Calculated properties

Crystal	Space group	Case	Functional	Remark	Result
Ru	P6_3/mmc, No. 194	isolated 1.17 nm thick (10-10) slab, [1-210] transport at 300 K projected on atom-centered spheres, ordered chlorine adlayer of 8.7 atoms per nm² on top of a slab of 10 atomic layers, each face cut at a plane of ruthenium 0.78 Å above the next plane	r2SCAN meta-GGA	magnetic here, unlike the bulk, perhaps spuriously; functionals differ widely on its moments; the adsorbed atoms are so close that they probably repel and overlap	share of the ballistic conductance (on the adsorbed Cl) 1.8 %; share of the ballistic conductance (layer 1 from the top) 13.8 %; share of the ballistic conductance (layer 2 from the top) 12.7 %; share of the ballistic conductance (layer 3 from the top) 7.9 %; share of the ballistic conductance (layer 4 from the top) 7.7 %; share of the ballistic conductance (layer 5 from the top) 9.0 %
MgO	-	Pt_Mg center, charge +2, atom: O with 1 Pt at 2.05 Å and 5 Mg at 2.14 to 2.23 Å, 2.0 Å from the defect	PBEsol ΔSCF on r2SCAN geometries	such values missed their lab check; less sure, as charge may have moved towards the hole	core-level O 1s binding-energy shift (relative to the perfect crystal) 1.66 eV
fluorinated (-111)-oriented slab of monoclinic HfO2 with 18.3 × 10¹⁴ fluorine atoms per cm²	-	etch step *HfF4 + *O + HF(g) + HF(g) → *HfF4-F + *O-H + HF(g) (HF splitting its H-F bond over HfF4 and O, with a second HF as the proton's relay), site with one Hf atom initially bonded to three O (1.96, 1.98, 2.22 Å) and four F (2.01, 2.05, 2.14, 2.34 Å), 1.31 nm² surface cell	HSE06-D3(BJ)//r2SCAN+rVV10	not checked against measurements; the surface is metastable, as it has a lower form	activation barrier (from the adsorbed state) 1.41 eV; transition-state energy (relative to the separated reactants) 0.27 eV
aqueous conversion of [Sb(O2)(OH)5]²⁻ (octahedral, singlet, ligand bound by 1 O) to [SbO(HO2)(OH)4]²⁻ (octahedral, singlet, ligand bound by 1 O, protonated at O)	-	balanced by liquid water; ligand, in any protonation state: peroxide	ωB97M-V/SMD//B3LYP-D4 with 12 explicit outer waters and a learned potential's vibrations	not checked against measurements; unsure by about 10 kJ/mol	standard Gibbs energy change at 25 °C 3.0 kJ/mol
bare Ta(110)	-	ordered monolayer of the carboxylic acid C13H23F3O2 (R-COOH → RCOO* + ½ H2, R = 12,12,12-trifluorododecyl), 3.72 molecules per nm², 2 per cell	r2SCAN+rVV10 on rev-vdW-DF2 geometries	not checked against measurements; a carboxylate has bent over, and binds through its carbon too	reaction energy per molecule (from the uncoated surface and the gas, negative if favourable) -4.90 eV
orthorhombic Hf0.5Zr0.5O2 between TiN(111) electrodes	-	added O atom (bonded to 6 Ti at 2.21 to 2.24 Å; 3.5 Å into the electrode from the electrode's outer plane that the polarization points towards) at O on N's site (3.5 Å into the electrode from the electrode's outer plane that the polarization points towards) in a stack	PBEsol ΔSCF on r2SCAN geometries	atoms' shifts narrowly missed their lab check; one small model of the interface; the stack's own moments are left out; the shift's zero is unsure by a few tenths of an eV; includes this model's interface dipole	core-level O 1s binding-energy shift (relative to the mean line 3 to 5.5 Å from the metal in the orthorhombic Hf0.5Zr0.5O2 without the defect) -0.26 eV; initial-state part of the O 1s shift (relative to the mean line 3 to 5.5 Å from the metal in the orthorhombic Hf0.5Zr0.5O2 without the defect) 0.34 eV; final-state (screening) part of the O 1s shift (relative to the mean line 3 to 5.5 Å from the metal in the orthorhombic Hf0.5Zr0.5O2 without the defect) -0.60 eV
bare Ni(111)	-	ordered monolayer of the amine C6H7N (R-NH2 → RNH2*, R = phenyl), 3.85 molecules per nm², 2 per cell	optB88-vdW on rev-vdW-DF2 geometries	not checked against measurements	reaction energy per molecule (from the uncoated surface and the gas, negative if favourable) -1.24 eV
GaN	-	N_Ga center, charge state -2, total spin 1, approximate point group C1	PBEsol on HSE06 geometries	the state is in doubt; the ground state is unsure	net spin on all the Ga atoms 0.22 electrons; net spin on all the N atoms 1.78 electrons
β-Si3N4(0001) with 6.0 NH2 and 6.0 NH per nm²	-	reaction N-H* + SiCl4 → N-SiCl3* + HCl (first ligand exchange), 1.50 nm² cell	transition-state theory on r2SCAN+rVV10	this method missed its lab check on barriers; a lower path may exist	log10 of the rate of crossing the barrier in s⁻¹ (from the gas at 1 Torr, per free site, 100 °C) 1.7; log10 of the rate of crossing the barrier in s⁻¹ (from the gas at 1 Torr, per free site, 200 °C) 1.6; log10 of the rate of crossing the barrier in s⁻¹ (from the gas at 1 Torr, per free site, 300 °C) 1.5; log10 of the rate of crossing the barrier in s⁻¹ (from the gas at 1 Torr, per free site, 400 °C) 1.4
gaseous SeMe(NEt2)	-	name: (diethylamido)(methyl)selenium	ωB97M-V without VV10//ωB97X-D3(BJ)	-	dipole moment 1.63 D
HfSi2	Cmcm	free-standing 3.16 nm thick (010) film, 21 atomic layers, both faces Si-terminated and cut 2.10 Å above the next Hf layer, 300 K, current along [100]	PBEsol + non-self-consistent spin-orbit coupling on rescaled r2SCAN geometries	not checked against measurements	ballistic conductance per width 13.9 G₀/nm; ballistic conductance per cross-sectional area 0.343 ×10¹⁵ S/m²; ratio to the bulk's ballistic conductance per area 0.930; ratio to the bulk's conductivity (at the same constant relaxation time) 0.797
CuAl	C2/m	Cl at a vacancy of Cu near Cu on Al's site, replacing one 2d Al atom, cell with β = 125°	LAK + defect scattering theory	not checked against measurements	residual resistivity in the dilute limit (averaged over directions) 27.6 μΩ cm per at.%
HCO adsorbed on Br-precovered Mo(321) with 6.3 Br atoms per nm²	-	lateral cell area: 1.11 nm²	r2SCAN+rVV10//rev-vdW-DF2	the same calculation in rev-vdW-DF2 missed its lab check on clean surfaces	formation energy (against CH4(g), H2O(g) and H2(g)) 0.91 eV; change in adsorption energy from the clean surface (positive if weaker) 0.70 eV
isolated Al(ads) at step B (triangular microfacet) of Zn(0001)	-	-	transition-state theory on r2SCAN+rVV10	this method missed its lab check on barriers; the adatom is metastable, as it's lower once it enters or rearranges the surface	rate per path of hopping along the step's foot (25 °C) 1.3e+09 s⁻¹; rate per path of hopping along the step's foot (100 °C) 6.5e+09 s⁻¹; rate per path of hopping along the step's foot (250 °C) 4.1e+10 s⁻¹; rate per path of hopping along the step's foot (400 °C) 1.1e+11 s⁻¹
monoclinic ZrO2	P21/c	Se on O's site, charge +2, on the O site with 3 Zr at 2.05 to 2.16 Å, atom: Se with 2 O at 1.92 to 2.28 Å and 6 Zr at 2.52 to 3.52 Å, part of the defect	r2SCAN meta-GGA	-	Bader charge of Se (ground state) -0.07 e
clean NiSi(010) slab (Miller indices referred to the Pnma cell with b shortest)	-	N atom (in C6H18N3Sn; bonded to 2 C and Sn, and to Si of the surface; N-C 1.48 to 1.49 Å, N-Sn 2.39 Å, N-surface Si 1.86 Å) of reacted Sn(NMe2)4 (split into C6H18N3Sn (on Ni and Si) and C2H6N (on Si)), adsorption density 0.44 nm⁻²	RPBE ΔSCF on r2SCAN+rVV10 geometries	not checked against measurements; the thin slab distorts; the surface is metastable, as it has a lower form; other products may be lower	core-level N 1s binding-energy shift (relative to N bonded to 2 C and Sn in gaseous Sn(NMe2)4, after adding the adsorbate-free surface's work function) 0.28 eV
a-In-Ga-O (cation ratio In:Ga = 3:1)	-	O atom (bonded to 2 In and 1 Ga; 2.83 Å from the defect) at interstitial H (charge +1; as a hydroxyl; nearest metals In at 2.7 Å, In at 2.7 Å, In at 2.8 Å, Ga at 3.1 Å and In at 3.5 Å)	HSE06 on r2SCAN geometries	such values missed their lab check; a learned potential made the glass	quadrupole coupling C_Q of ¹⁷O 4.36 MHz
monolayer MoS2, with one top S in 16 missing	-	reaction ZnEt2 → ZnEt* + Et* (dissociative adsorption), lateral cell area of 1.40 nm²	r2SCAN+rVV10	-	Bader charge of the reacting Mo atom at the transition state 1.21 e; Bader charge of the reacting S atom at the transition state -0.82 e; Bader charge of the reacting Zn atom at the transition state 0.86 e; Bader charge of the reacting C atom at the transition state -0.35 e
Cl-for-OH exchanged (5.2 nm⁻²) reconstructed amorphous InGaZnO4 with OH	-	recoil ejection of GaCl from the surface, kick along the outward normal to the group GaCl as a whole with ligands that it shared with its neighbours, which has 3 Ga-O and 1 Cl-In bonds to the surface and whose Ga lies 3.27 Å below the highest atom, 1.16 nm² cell at 0 K	r2SCAN meta-GGA	a learned potential made the glass	mean Bader charge of the O bonded to it (before the kick) -1.27 e
amorphous SiO2 surface with 4.1 OH groups per nm²	-	band of the symmetric C-H stretch of CH3 bonded to C (one mode per cell) at the reacting site after the step O-H* + O-Si(nPr)Cl2* → (O)2Si(nPr)Cl* + HCl (earlier: Si(nPr)Cl3 binds at O-H and loses Cl as HCl), A_cell = 1.5 nm²	rev-vdW-DF2	one small patch, and a learned potential made the glass; the product may have lower forms	mean length of the stretching bonds 1.102 Å
In–As bond cleavage in In(OH)2(H2O)-AsH2 (a cluster model of InAs) by OH⁻ in aqueous solution	-	2 more waters included explicitly, 1 mol dm⁻³ etchant, proceeds by hydrolysis	ωB97M-V/C-PCM//B3LYP-D4	this method missed its lab check; the change with temperature is unreliable; the metal has fewer neighbors than in many solids, so may react far more easily than its film; the metal may hold too few waters; ωB97M-V's barriers on metals are below measured ones	log10 of the Eyring rate per bond in s⁻¹ (80 °C, 1 mol/L of etchant) -3.4
Si-C bond breaking by HF in the water-solvated Si(CH3)(OH)2-CH3 cluster model of a low-permittivity organosilicate	-	with 3 extra water molecules treated explicitly, 1 mol L⁻¹ etchant, via a dissociative pathway	PBE0-D3(BJ)/SMD//B3LYP-D4	this method missed its lab check; the change with temperature is unreliable	log10 of the Eyring rate per bond in s⁻¹ (80 °C, 1 mol/L of etchant) -12.1
one Ne atom on free-standing monolayer 1H-WS2 with a vacancy of one W and three of its S neighbours (cut from the upper face)	-	-	r2SCAN+rVV10	r2SCAN+rVV10 missed its lab check on the few such cases measured; the defect has reconstructed, with an atom moved to another site	energy relative to the free gas (at the transition state for passing through) 2.53 eV; adsorption energy (in its physisorption well on the upper side, negative if bound) -0.073 eV; adsorption energy (in its physisorption well on the way out below, negative if bound) -0.095 eV; barrier to pass through the sheet from its physisorption well on the upper side 2.60 eV
aqueous-phase hydrolysis of the Si-O linkage by water in the Si(OSiH3)2(OH)-OH cluster representing SiO2	-	model with 3 extra explicit waters, reacting associatively in pure water	ωB97M-V/SMD//B3LYP-D4	this method missed its lab check; in ωB97M-V/SMD it lies below a neighboring minimum, so is no barrier from that side	Gibbs energy of the second transition state relative to the separated reactants (2 H transfers, 25 °C) 87.5 kJ/mol; Gibbs energy of the third transition state relative to the separated reactants (H transfer, 25 °C) 78.2 kJ/mol; Gibbs energy of the fourth transition state relative to the separated reactants (Si-O breaks, 25 °C) 49.3 kJ/mol